DFT results

At the HSE06 on r²SCAN+rVV10 geometries level, polar Pca2₁ Hf<sub>0.5</sub>Zr<sub>0.5</sub>O<sub>2</sub> with cation-site Al and anion-site F fractions of 6.25% and 3.12% respectively (stress-free, one Hf<sub>15</sub>Zr<sub>15</sub>Al<sub>2</sub>O<sub>62</sub>F<sub>2</sub> SQS, most favourable unconstrained ferroelectric reversal path identified in a cell of 32 f.u.) shows a calculated VBM–CBM gap (at the transition state) of 5.64 eV. According to rev-vdW-DF2, the band of the rock of CH3 bonded to C (mixed with the C-C stretch of CH3 bonded to C; the highest in wavenumber of 3 such; one mode per cell) at the reacting site before the step O-H* + O-SiH2(NHtBu)* → (O)2SiH2* + tBuNH2 (earlier: SiH2(NHtBu)2 binds at O-H and loses NHtBu as tBuNH2) on a-InGaZnO<sub>4</sub> (6.9 OH/nm²) (cell area 1.2 nm²) (remark: not checked against measurements; one small patch, and a learned potential made the glass) has an IR intensity per cell with the field normal to the surface of 0.1 km/mol. At the HSE06 hybrid DFT level, a fluorine–oxygen defect pair (F<sub>i</sub>–O<sub>i</sub>) in Si-I (total magnetic moment 1 μB for q = 0 and 0 μB for q = -1, metastable configuration at q = -1) (remark: one charge is never the lowest (negative U); one charge would lose its carrier to a band; such barriers missed their lab check, and real ones can be far lower) shows a classical electron-capture energy barrier from the crossing of the configuration-coordinate curves, initial charge 0 of 0.07 eV, a Marcus barrier for conduction-band electron capture by the 0 charge state of 0.07 eV and a ΔE<sub>b</sub> for h⁺ capture (Marcus), initial charge state -1 of 1.78 eV. At the RPBE//rev-vdW-DF2 level, AlH2(C5H5)* → AlH<sub>2</sub>* + C5H5* over Al/Rh-terminated RhAl(110) (remark: an adsorbate's ring lies on the surface, and has nearly left its metal) shows a forward activation barrier from the adsorbed reactant of 0.24 eV. At the r²SCAN-D4//ωB97X-D3(BJ) level, a reaction intermediate (AlF<sub>3</sub> + GeH<sub>2</sub> → Al(GeH<sub>2</sub>F)F<sub>2</sub>, insertion, gas phase) (singlet, with both the reactant and the product bonds) (remark: not checked against measurements) shows an enthalpy relative to the separated reactants at 298 K of -126.8 kJ/mol. At the r²SCAN+rVV10 level, a freestanding (-111)-oriented monoclinic HfO<sub>2</sub> (P21/c) thin film with a thickness of 6 cation layers (with 2 H2O taken up on each face, doped with 1 Al for Hf and 1 interstitial H per 44 Å² cell, dopants in the second cation layer) (remark: not checked against measurements) shows an energy to incorporate Al from α-Al₂O₃ and H<sub>2</sub>O while expelling monoclinic HfO<sub>2</sub> of 0.951 eV per Al. According to HSE06 on r²SCAN geometries, an O atom (bonded to 4 In; 3.04 Å from the defect) at an O vacancy (charge 0; the missing O was bonded to 3 In; nearest metals In at 1.6 Å, In at 1.9 Å, In at 2.1 Å, In at 3.6 Å and In at 3.6 Å) in amorphous In-Zn mixed oxide with a molar In-to-Zn ratio of 5:1 (remark: such values missed their lab check; a learned potential made the glass; the sign means little, as η is near 1) has a ¹⁷O C_Q of 2.48 MHz. At the PBEsol at r²SCAN's lattice level, a fluorine substitutional on arsenic (FAs) in zinc blende GaAs (charge 0, C2v symmetry, atom: the defect's F, with 2 Ga as neighbours) shows a highest single-atom vibrational wavenumber in a 64-site cell with one k-point and all other atoms frozen of 239 cm-1. According to HSE06 hybrid DFT, Cd_BV_N centre in freestanding single-layer hexagonal BN (remark: such sites, shapes and spins missed their lab check) has a μ<sub>spin</sub>, net, at charge -1 of 1 μ_B, a distance from Cd to the nearest N atom, charge state q = -1 of 2.15 Å, a Bader charge of the Cd atom in charge state -1 of 0.59 e, a μ<sub>spin</sub>, net, at charge -2 of 0.0 μ_B, a distance from Cd to the nearest N atom, charge state q = -2 of 2.26 Å and a Bader charge of the Cd atom in charge state -2 of 0.20 e. At the RPBE//rev-vdW-DF2 level, the elementary step *N<sub>2</sub>H<sub>4</sub> → *NH<sub>2</sub>NH + *H on Ru(0001) in the presence of 1.9 adsorbed MeCp per nm² (surface cell area 1.59 nm²) (remark: not checked against measurements) shows a reaction energy for separately adsorbed reactants and products of -0.52 eV. According to r²SCAN+rVV10, a CuInP2S6-type monolayer of AgBiP2S6 (relaxed from a polar start, dipole pointing up) (remark: this method missed its lab check; it has no polar well) has a z<sub>cation</sub> − z<sub>mid</sub> of 0.128 Å. According to HSE06 ΔSCF on r²SCAN+rVV10 geometries, a C atom (bonded to H and 2 C; one of 7 alike) of intact adsorbed MgCp2 on hydroxylated α-Al<sub>2</sub>O<sub>3</sub>(0001) surface with 15.3 bridging OH groups per nm² (coverage 0.73 × 10¹⁴ cm⁻²) (remark: not checked against measurements; partly dissociated, with a bond stretched by over 18%) has a C 1s binding energy minus that of C bonded to H, 2 C and Mg in gaseous MgCp2 of -3.10 eV.